Computed values

tetragonal Fe2PrSi2 (#139) / r²SCAN / interband ε2 (3 eV) 11 / interband ε2 (5 eV) 8.4
orthorhombic Sc2SrTe4 (#62) / r2SCAN+rVV10 / nearest neighbours (Sc–Te) 2.89 Å / nearest neighbours (Sr–Te) 3.37 Å
SrAl2Sb2O7 (R32), 121Sb Mössbauer spectrum / r²SCAN / isomer shift against InSb (Sb) -1.88 mm/s / quadrupole coupling (Sb) 15.15 mm/s / field gradient Vzz (Sb) -34.6 ×10²¹ V/m² / field gradient's asymmetry (Sb) 0.00
Ti5Pd (P4/mmm) / r²SCAN / elastic constant (C11) 184 GPa / elastic constant (C12) 87.9 GPa / elastic constant (C13) 109 GPa / elastic constant (C33) 113 GPa / elastic constant (C44) 65.9 GPa / elastic constant (C66) 28.1 GPa